Task: estimate the r2SCAN-D4//ωB97X-D3(BJ) result for the reactant complex of the gas-phase reaction Ru(cyclo[CHCHCHCHN])(EtCp) + Si(NH2)4 → Ru(NHSi(NH2)3)(EtCp) + cyclo[CHCHCHCHNH] (singlet; second reactant: a molecular model of an amino group; surface modeled: silicon nitride) (remark: not checked against measurements).
Answer: ΔH_298 with respect to the isolated reactants -25.6 kJ mol⁻¹